Simulation summary

- Al6Ga2Mn (#189), P-62m site ordering, fraction of unlike pairs = 67%: PET-OMat-S (machine-learned potential) (remark: not the ground state) E_rel (reference: P-62m ordering, 0% unlike pairs) 105.1 meV/atom